SnGe7 (Pmm2, #25)
functional: PBE+rVV10L
mean density of states in a window of roughly ±0.2 eV centred on E_F: 0.047 states/eV per atom

Al6MoTi (C2/m, #12)
functional: DFT (r2SCAN)
mean density of states in a window of roughly ±0.2 eV centred on E_F: 0.197 states/eV per atom

HfNb3C2N2 (P-6m2)
functional: DFT (r2SCAN)
mean density of states in a window of roughly ±0.2 eV centred on E_F: 0.315 states/eV per atom
arithmetic mean of the Voigt and Reuss shear moduli: 149.5 GPa
Hill-averaged Young's modulus: 384.8 GPa
single-crystal elastic constant C11: 566.6 GPa
single-crystal elastic constant C12: 185.3 GPa
single-crystal elastic constant C13: 143.4 GPa

CoIr2Ru3 (P-3m1, #164), -0.75% uniaxial strain along [0001]
functional: DFT (r2SCAN)
mean density of states in a window of roughly ±0.2 eV centred on E_F: 0.976 states/eV per atom
spin polarization near the Fermi level: -6.98 %
maximum spin magnetic moment on a single atom: 1.879 Bohr magnetons